At the r2SCAN level, a Ga atom (bonded to 4 O; 2.25 Å from the defect) at an O vacancy (charge 0; the missing O was bonded to 1 In, 2 Ga and 1 Zn; nearest metals In at 1.6 Å, Zn at 2.0 Å, Ga at 2.3 Å, Ga at 2.5 Å and Ga at 2.8 Å) in amorphous InGaZnO₄ (a-InGaZnO₄) (remark: such values missed their lab check; a learned potential made the glass) shows a quadrupole interaction constant C_Q of the ⁷¹Ga nucleus of 39.2 MHz and an EFG tensor asymmetry of 0.12.
At the transition-state theory on optB88-vdW//r2SCAN+rVV10 level, dicarbonyl(methylcyclopentadienyl)(nitrosyl)molybdenum adsorbed on amorphous SiO2 with 4.1 OH per nm² (1.45 nm² cell, gas at 10 Pa) (remark: not checked against measurements; one patch of a glass that a learned potential made; the slab has a lower form) shows a log10(equilibrium coverage) of the molecularly adsorbed species at 250 °C, as a fraction of sites and with reactions neglected of -2.6.
According to harmonic transition-state theory on RPBE//rev-vdW-DF2, the reaction Ru(C2H5)Cp(CO)2* → RuCp(CO)2* + C2H5* on Ru(0001) precovered with 1.3 (Cp) per nm² (slab cell with a surface area of 1.59 nm²) (remark: may be too fast, as any rise to the separated fragments isn't counted) has a log10 k_fwd (s⁻¹) at 200 °C of 6.6, a log10 k_fwd (s⁻¹) at 300 °C of 7.6, a log10 k_fwd (s⁻¹) at 400 °C of 8.4 and a log10(sr) at 300 °C, with sr the reactive sticking coefficient without blocking by the layer of -9.8.